First-principles data

orthorhombic CaMg3F8 in Immm
functional: PBEsol+D3(BJ)
remark: doubtful: it includes the strain energy of another functional's geometry
mixing energy relative to MgF2 and CaF2 in the P42/mnm structure: 28.40 meV per atom